Computed values

r²SCAN+rVV10 run on SiF4 adsorbed on bare bixbyite Y2O3(111), coverage 0.52 per nm², intact (remark: at best metastable, as a reacted form is lower in r2SCAN+rVV10) finished: net Bader charge on the adsorbate = -0.10 e, vacuum level shift on adsorption = 0.51 eV
rev-vdW-DF2 run on CH3 on the Ru(10-15) surface at a trimethylenemethane precoverage of 2.2 nm⁻², 1.35 nm² cell, tmm: trimethylenemethane (remark: the layer rearranges into a lower form than its reference; the layer has a lower arrangement that the search missed; the search may have missed a lower arrangement of the layer) finished: net Bader charge on the adsorbate = -0.30 e, work function change on adsorption = -0.09 eV, highest harmonic wavenumber of the adsorbate = 2994 cm-1
rev-vdW-DF2 run on RuCl2(CO)3 adsorbed on the Al-terminated RuAl(100) surface precovered with 14.9 Al atoms/nm², A = 1.07 nm² (remark: it may split as it lands; the layer is metastable) finished: net Bader charge on the adsorbate = -7.63 e, work function change on adsorption = 0.63 eV, highest harmonic wavenumber of the adsorbate = 1949 cm-1
rev-vdW-DF2 run on (CH3)2NNH2 on Ir(111) precovered with C5HF6O2 (hfac) at 1.9 per nm², 1.61 nm² cell, hfac: hexafluoroacetylacetonate finished: net Bader charge on the adsorbate = 0.46 e, work function change on adsorption = -0.71 eV, highest harmonic wavenumber of the adsorbate = 3334 cm-1
rev-vdW-DF2 run on AlH3(N(CH3)3) adsorbed on Al/Co-terminated CoAl(110) precovered with 17.6 Co per nm², 0.91 nm² cell (remark: an adsorbed state may be short-lived; it may split as it lands) finished: net Bader charge on the adsorbate = 0.40 e, work function change on adsorption = -1.78 eV, highest harmonic wavenumber of the adsorbate = 3044 cm-1
rev-vdW-DF2 run on atomic H adsorbed on Al-terminated θ-CuAl2(001) precovered with 2.2 Me-amd per nm², 1.83 nm² cell, Me-amd: N,N'-dimethylacetamidinate (remark: the layer has a lower arrangement that the search missed) finished: net Bader charge on the adsorbate = -0.71 e, work function change on adsorption = 0.09 eV, highest harmonic wavenumber of the adsorbate = 1615 cm-1
rev-vdW-DF2 run on SiHCl3 on the Si-terminated CoSi2(111) surface bearing 0.7 1,4-diisopropyl-1,4-diazabutadiene ligands per nm², 1.49 nm² cell, iPr-dad: 1,4-diisopropyl-1,4-diazabutadiene finished: net Bader charge on the adsorbate = -0.07 e, work function change on adsorption = 0.24 eV, highest harmonic wavenumber of the adsorbate = 2218 cm-1
rev-vdW-DF2 run on SiH3SiH2SiH2 adsorbed on Si-terminated tetragonal MoSi2(112) precovered with 4.0 PF3 per nm², 1.24 nm² cell (remark: the surface itself rearranges; the layer rearranges into a lower form than its reference; an adsorbed state may be short-lived; the layer has a lower arrangement that the search missed; the search may have missed a lower arrangement of the layer) finished: net Bader charge on the adsorbate = 0.14 e, work function change on adsorption = -0.12 eV, highest harmonic wavenumber of the adsorbate = 2190 cm-1
r²SCAN+rVV10 run on WCl5/AlN(10-10), clean surface, adsorbed as the whole molecule, 1.08 per square nanometre (remark: at best metastable, as a reacted form is lower in r2SCAN+rVV10) finished: net Bader charge on the adsorbate = -1.07 e, vacuum level shift on adsorption = 0.94 eV, magnitude of the adsorbate's Hirshfeld spin moment = 0.85 μB
rev-vdW-DF2 run on CH3O on Rh(211) at an initial Cp coverage of 1.7 nm⁻², A = 1.78 nm² (remark: the search may have missed a lower arrangement of the layer) finished: net Bader charge on the adsorbate = -0.45 e, work function change on adsorption = -0.06 eV, highest harmonic wavenumber of the adsorbate = 2960 cm-1
rev-vdW-DF2 run on Ni(dmap)2 adsorbed on Al/Ni-terminated NiAl(110) precovered with 2.4 CH3 per nm², 1.64 nm² cell, dmap: 1-dimethylamino-2-propoxide finished: net Bader charge on the adsorbate = -0.83 e, work function change on adsorption = -1.45 eV, highest harmonic wavenumber of the adsorbate = 3077 cm-1
r²SCAN+rVV10 run on aniline adsorbed on fluorinated MgO(111), with 13.1 bridging F per nm², adsorbed as the whole molecule, 1.09 per square nanometre finished: net Bader charge on the adsorbate = 0.04 e, vacuum level shift on adsorption = 0.31 eV
rev-vdW-DF2 run on SiH4 adsorbed on Si-terminated TaSi2(10-12) precovered with 9.2 Cl per nm², 1.53 nm² cell (remark: the surface itself rearranges; an adsorbed state may be short-lived; the layer has a lower arrangement that the search missed; may include a further rebuilding of the surface; the layer is metastable) finished: net Bader charge on the adsorbate = 0.01 e, work function change on adsorption = -0.01 eV, highest harmonic wavenumber of the adsorbate = 2182 cm-1
rev-vdW-DF2 run on C2H5 on acac-precovered Mo(110) (2.3 acac/nm²), 1.75 nm² cell, acac: acetylacetonate (remark: the layer has a lower arrangement that the search missed) finished: net Bader charge on the adsorbate = -0.53 e, work function change on adsorption = -0.22 eV, highest harmonic wavenumber of the adsorbate = 3017 cm-1
rev-vdW-DF2 run on AlH(CH3)2 adsorbed on Al-terminated Al3Ti(110) precovered with 10.0 Cl per nm², 1.4 nm² cell (remark: the surface itself rearranges; an adsorbed state may be short-lived; the layer has a lower arrangement that the search missed; may include a further rebuilding of the surface) finished: net Bader charge on the adsorbate = 0.05 e, work function change on adsorption = 0.04 eV, highest harmonic wavenumber of the adsorbate = 3040 cm-1
rev-vdW-DF2 run on SiH2Cl2 on EtCp-precovered (1.9 nm⁻²) Ni/Si-terminated NiSi(111), A = 1.54 nm² (remark: an adsorbed state may be short-lived) finished: net Bader charge on the adsorbate = -0.05 e, work function change on adsorption = 0.06 eV, highest harmonic wavenumber of the adsorbate = 2201 cm-1